Computed values

SOGGA run on PtNiCu6 (010) surface [C2/m], 5.5 Å film finished: E_vac − E_F = 4.89 eV
vdW-DF3-opt1 run on HgZn2SSe2 [I-4m2], neutral Hg-on-Se antisite, 30-atom cell, from the pure elements (remark: doubtful: it includes the strain energy of another functional's geometry) finished: defect formation enthalpy ΔH_f = 2.04 eV
MVS run on VPt2SSe5 [Cm] finished: highest spin moment of any atom = 1.293 μ_B
SevenNet-l3i5 (machine-learned potential) run on Y5Ru2O12 [C2/m] finished: volume per atom = 13.4 Å^3/atom
HISS run on Pb4O2SBr2 (010) surface [C2/m], 8.1 Å film finished: E_vac − E_CBM = 2.72 eV
DFT (PBEsol) run on Pt9Zn2Sn [P4/mmm], neutral vacant platinum site (Va(Pt)) (site 4 of 4), 24-atom cell finished: electronic density of states near the Fermi level (within about 0.4 eV) = 0.678 states/eV per atom
PET-OMat-S (machine-learned potential) run on NaMg7C12 [P-1], far pair finished: pair interaction energy (negative = attractive) = 0.281 eV
DFT (PBEsol) run on LaNiCuGa [R3m], (11-20) surface, 8.4 Å film finished: surface energy = 1.34 J m-2
HSE12 run on Au5AgGa [P4/mmm], lithium dopant on a gallium site (Li(Ga)), 1 in 4 finished: electronic density of states near the Fermi level (within about 0.4 eV) = 0.238 states/eV per atom
HISS run on MgCdZn2Te4 [P3m1], (11-20) surface, 6.6 Å film finished: E_vac − E_CBM = 3.08 eV
PET-OMat-S (machine-learned potential) run on Co2Al5 [P63/mmc], rhodium dopant on a cobalt site (Rh(Co)) (6-fold site), 1 in 8 finished: substitution energy = -0.57 eV
r2SCAN meta-GGA run on YSc4 [C2/m], neutral vacant scandium site (Va(Sc)), 30-atom cell finished: average outward relaxation of the first-neighbor shell around the defect = 0.005 Å, largest host-atom relaxation distance = 0.488 Å
r2SCAN+SOC run on Ti3In [Pm-3m], germanium dopant on an indium site (Ge(In)), 1 in 8 finished: substitution energy = -0.85 eV
rVV10 run on ScBi4SbTe9 [Cm], two-dimensional (2D) nanosheet, 2 layers (remark: doubtful) finished: E_vac − E_CBM = 4.88 eV
DFT (PBEsol) run on Fe13Co3 [P4/mmm] finished: magnetic moment per atom = 2.24 μB/atom
PET-OMat-S (machine-learned potential) run on Cu8Ge [I4/mmm] finished: volume per atom = 12.2 Å^3/atom
r2SCAN meta-GGA run on InGa4BAs6 [P-4m2], neutral B-on-As antisite (next to 2 Ga and 2 In), 24-atom cell, from the pure elements finished: defect formation enthalpy ΔH_f = 2.71 eV
DFT (PBEsol) run on WCo2Pt [I-4m2], (100) surface, 9.1 Å film finished: electronic density of states near the Fermi level (within about 0.2 eV) = 1.167 states/eV per atom, electron spin polarization in an energy window around E_F = -36.88 %, highest spin moment of any atom = 1.290 μ_B
PET-MAD-S 1.6 (machine-learned potential) run on SrAg2SbAs [P4/nmm] finished: lowest zone-center optical phonon frequency (negative if imaginary) = 21.42 cm^-1
r2SCAN+D3(BJ) run on GaAl4P2As3 [I-4m2], neutral As vacancy (site 2 of 2), 50-atom cell finished: M_tot per cell = 1 μ_B, highest spin moment of any atom = 0.070 μ_B
HSE06 hybrid DFT run on α-titanium aluminum carbide 312, platinum dopant on an aluminum site (Pt(Al)), 1 in 8 finished: substitution energy = -0.36 eV
rev-vdW-DF2 run on In5AsSb4 [R-3m] (remark: doubtful: it includes the strain energy of another functional's geometry) finished: enthalpy of formation = 0.02 eV/atom
r2SCAN meta-GGA run on TiRuCoGe [F-43m], (110) surface, 8.4 Å film (remark: doubtful) finished: electronic density of states near the Fermi level (within about 0.2 eV) = 0.327 states/eV per atom, electron spin polarization in an energy window around E_F = 37.13 %, highest spin moment of any atom = 1.019 μ_B
PET-OMat-S (machine-learned potential) run on La2PAs [P4/mmm] finished: lowest zone-center optical phonon frequency (negative if imaginary) = 79.31 cm^-1
r2SCAN+SOC run on Sc2HfZn6 [P6/mmm] finished: volume per atom = 16.8 Å^3/atom
N12 run on MgRuGa, slab cut parallel to the (100) plane, about 10 Å thick (on the ordered crystal's own axes) finished: E_vac − E_F = 3.94 eV
PET-OMat-S (machine-learned potential) run on CoNi3 [Imm2] (remark: without LO-TO splitting) finished: maximum zone-center phonon frequency (no LO-TO splitting) = 292 cm^-1
r2SCAN meta-GGA run on Ba2SnBi2 [P4/mbm], neutral hydrogen at an interstitial site (H(i)), 30-atom cell finished: electronic density of states near the Fermi level (within about 0.4 eV) = 0.428 states/eV per atom
DFT-LDA run on ZnGa2S2Te2 [P1], neutral vacant sulfur site (Va(S)) (site 2 of 2), 35-atom cell, from the pure elements (remark: doubtful: it includes the strain energy of another functional's geometry) finished: defect formation enthalpy ΔH_f = 2.95 eV
HSE06 hybrid DFT run on Ni2Al5, slab cut parallel to the (001) plane, about 10 Å thick finished: E_vac − E_F = 4.46 eV
r2SCAN meta-GGA run on Ca3Pd7Ag2 [C2/m], neutral silver self-interstitial (Ag(i)), 36-atom cell finished: electronic density of states near the Fermi level (within about 0.4 eV) = 0.398 states/eV per atom
r2SCAN meta-GGA run on CsLi5Bi2 [P3m1] finished: volume per atom = 29.0 Å^3/atom